Simulation summary

| crystal | space group | case | theory | remark | result |
|---|---|---|---|---|---|
| InHfZn | No. 107 | - | PBEsol | - | phonon resistivity ρ_ph perpendicular to c at room temperature 17.56 uOhm cm; phonon-limited resistivity along the c axis at room temperature 49.43 uOhm cm; e-ph coupling constant 0.477; mean free path of electrons at room temperature 5.996 nm |
| Cu3Au-type ScIr₃ | - | - | PBEsol | without LO-TO splitting | ω_max(Γ) 266 cm^-1 |
| VNO2F6 | Cmmm | - | PET-OMat-S+D3(BJ) (machine-learned potential) | - | Voigt–Reuss–Hill shear modulus 10.91 GPa; polycrystalline Young's modulus (Hill) 27.47 GPa; VRH Poisson's ratio 0.259 |
| Ba3Y2S6 | I4/mmm | - | r2SCAN-L | - | harmonic mean of the directional hole effective masses 0.759 m_0 |
| La₄Al₄SeS | No. 12 | - | rev-vdW-DF2 | doubtful: it includes the strain energy of another functional's geometry | formation energy from the elements -1.2 eV atom⁻¹ |
| Rb3Cd2Cl7 | I4/mmm | - | vdW-DF2 | without LO-TO splitting | ω_max(Γ) 236 cm^-1 |
| Li₆AsP | No. 187 | - | PBEsol | without LO-TO splitting | ω_max(Γ) 482 cm^-1 |
| La₂AlInO₆ | No. 148 | - | r²SCAN | - | CBM effective mass 1.03 m_0 |
| half-Heusler TiCoAs | - | - | r²SCAN | doubtful | harmonic mean of the directional hole effective masses 0.665 m_0 |
| β-InSe | No. 194 | +1% [112̄0] uniaxial strain, lateral dimensions fixed | r2SCAN+D4 | - | strain energy 0.625 meV per atom; uniaxial stress (+ tensile, − compressive) 0.664 GPa |
| Ba₃BeN₂O | No. 123 | - | r²SCAN | - | CBM effective mass 0.53 m_0 |
| LiNbO₂ | No. 160 | - | PBEsol+DMFT | - | largest persistent d-electron local moment in the paramagnet 0.052 μ_B; maximum instantaneous local moment of a d shell 1.512 μ_B |